Computed values

AMSET without the carriers' screening of phonons (r2SCAN's bands fitted to HSE06's, with spin-orbit coupling) run on Ag2SnSe2S in Cmc21 finished: mobility of holes at 600 K by AMSET = 7 cm²/(V s), peak power factor with holes at 600 K by AMSET = 13.6 μW/(cm K²), Seebeck coefficient with 10¹⁹ holes per cm³ at 600 K by AMSET = 493 μV/K, peak figure of merit with holes at 600 K for an assumed lattice = 0.56, mobility of holes at 600 K by AMSET along the second-best axis = 8 cm²/(V s), rate at which polar phonons scatter holes in the pure crystal at 600 K = 131.7 per ps